Computed values

hybrid DFT (HSE06) gives LiMgAuAl$_2$O$_5$ in P2$_1$/m a calculated least direct gap of 2.54 eV and a calculated band gap with spin-orbit coupling of 2.39 eV.